[vdW-DF-cx] ordered TiPtSi0.5Ge0.5 (#115) (remark: doubtful: it includes the strain energy of another functional's geometry): E_mix (ref. TiPtGe and TiPtSi, both F-43m) = -1.484 meV per atom